With ωB97M-V//ωB97X-D3(BJ), we obtain for gaseous Nb(NtBu)Br2⁺ (cation of: dibromo(tert-butylimido)niobium) a ground-state spin multiplicity of 1. Calculations on the bond scission of adsorbed CH<sub>3</sub>OH that gives CH<sub>3</sub>O* and H* on tungsten (110) with RPBE//rev-vdW-DF2 yield an activation barrier from the adsorbed reactant of 0.47 eV and an energy of the transition state relative to the gas-phase reactant of 0.14 eV.